DFT results

We ran HSE12s on Y₃RhPd₂In₂Sn(0 1 0) [Amm2, no. 38] (t_film = 6.6 Å) and found that its E_vac − E_F is 3.23 eV. We ran hybrid DFT (HSE06) on ordered Mg₀.₅Hg₀.₅S(112̄0) [R3̄m, no. 166] (t_film = 5.9 Å) and found that its calculated smallest valence-to-conduction band gap at the same k-point is 2.909 eV. When rock-salt niobium monocarbide [Fm3̄m, no. 225] is calculated with DFT-PBEsol, the a-axis lattice constant is 4.448 Å. Experiment gives it a = 4.461 Å (γ, fcc (rock-salt)). We ran SevenNet-0 (machine-learned potential) on the neutral Ar interstitial (Arᵢ) in Sc₈SnSb₅ [I4̄, no. 82] (28 atoms per supercell, pure elements as reference) and found that its ΔE_f is 2.00 eV.